Computed values

Ga4Al2P3As3 in Pm, +3.6% uniaxial strain along [100], other dimensions held
functional: PBEsol+D3(BJ)
electron effective mass: 0.19 m_e

InAl5NAs5 in Pmm2
functional: hybrid DFT (HSE06)
electron effective mass: 0.20 m_e

tin(II) selenide in I4/m, #87, -0.8% biaxial strain in the (001) plane
functional: DFT (PBEsol)
electron effective mass: 0.41 m_e

Mg2SbAs3 in Cmc21, #36, at 1 GPa
functional: DFT (r2SCAN)
electron effective mass: 0.38 m_e

Zn2MgSe2Te in P3m1, #156
functional: DFT (PBEsol)
electron effective mass: 0.10 m_e

C7H5Br2NO2 in P-1, -1% uniaxial strain along [001]
functional: optB88-vdW
remark: doubtful
electron effective mass: 6.15 m_e

C7H6N4O in P-1, #2
functional: r2SCAN+D3(BJ)
remark: doubtful
electron effective mass: 5.34 m_e

hexaiodobenzene (C6I6), -2.25% biaxial strain in the (001) plane, other dimensions held
functional: r2SCAN+D3(BJ)-ATM
electron effective mass: 0.63 m_e

SnPb4Se2Te3 in R3m, #160
functional: TASK
remark: doubtful
electron effective mass: 0.23 m_e

C10H34N4Na2O22P4 in P-1, #2
functional: DFT (PBEsol)
remark: doubtful
electron effective mass: 5.21 m_e

carbon dioxide in C2/c, #15
functional: EV93
electron effective mass: 0.72 m_e

Na2TaVS4 in P-6
functional: MS0
remark: doubtful: the gap is so narrow that the bands may be inverted
electron effective mass: 0.49 m_e